First-principles data

Calculations on La2Al2Pb3Ge (P3m1) (+0.8% uniaxial strain along [11-20]) with DFT (r2SCAN) yield an average DOS within approximately ±0.2 eV of the Fermi level of 0.503 states/eV per atom. With hybrid DFT (HSE06), we obtain for CaInBr6 (Fm-3m) an average DOS within approximately ±0.2 eV of the Fermi level of 0.980 states/eV per atom. With WC, we obtain for Pt2Si3 (P63/mmc) (+0.5% uniaxial strain along [11-20]) an average DOS within approximately ±0.2 eV of the Fermi level of 0.294 states/eV per atom. Calculations on NbZrN2 (P-6m2) (on the lattice of HfZrN2) with DFT-PBEsol yield an average DOS within approximately ±0.2 eV of the Fermi level of 0.493 states/eV per atom. Calculations on Zr2Mn6B (Fm-3m) with DFT-PBEsol yield an average DOS within approximately ±0.2 eV of the Fermi level of 1.015 states/eV per atom, a degree of spin polarisation around E_F of -35.64 % and a highest spin moment of any atom of 1.853 μ_B. With TPSS, we obtain for Hf2PdSb3 (P-4m2) an average DOS within approximately ±0.2 eV of the Fermi level of 0.522 states/eV per atom. With DFT (LDA), we obtain for orthorhombic nickel monosilicide (Pnma) (+2.25% shear strain between [001] and [010]) an average DOS within approximately ±0.2 eV of the Fermi level of 0.281 states/eV per atom. With rev-vdW-DF2, we obtain for 1T-titanium(IV) selenide an average DOS within approximately ±0.2 eV of the Fermi level of 0.335 states/eV per atom and a mean Fermi velocity ⟨v_F⟩ of 3.756 10⁵ m/s. Calculations on ScB2C (Pmma) with PBEsol+U yield an average DOS within approximately ±0.2 eV of the Fermi level of 0.259 states/eV per atom. With hybrid DFT (HSE06), we obtain for NbV5 (Cmmm) an average DOS within approximately ±0.2 eV of the Fermi level of 1.161 states/eV per atom. Calculations on CaRhH6 (R-3m) with hybrid DFT (HSE06) yield an average DOS within approximately ±0.2 eV of the Fermi level of 0.109 states/eV per atom. With DFT (LDA), we obtain for YGe3 (Cmcm) (+1% biaxial strain in the (100) plane) an average DOS within approximately ±0.2 eV of the Fermi level of 0.330 states/eV per atom. Calculations on TaSn2S2Se4 (C2/m) (+0.75% shear strain between [010] and [100]) with HSE06+D3(BJ) yield an average DOS within approximately ±0.2 eV of the Fermi level of 0.106 states/eV per atom. Calculations on Pb2Se3 (R-3m) with hybrid DFT (HSE06) yield an average DOS within approximately ±0.2 eV of the Fermi level of 0.493 states/eV per atom. With BEEF-vdW, we obtain for TaNb2CrN4 (R3m) an average DOS within approximately ±0.2 eV of the Fermi level of 0.475 states/eV per atom, a degree of spin polarisation around E_F of 6.18 % and a highest spin moment of any atom of 2.386 μ_B. Calculations on TiZn2Al5 (C2/m) (+2% biaxial strain in the (010) plane) with HSEsol yield an average DOS within approximately ±0.2 eV of the Fermi level of 0.251 states/eV per atom, a strain energy of 6.953 meV/atom and an average in-plane normal stress (+ tensile, − compressive) of 3.462 GPa.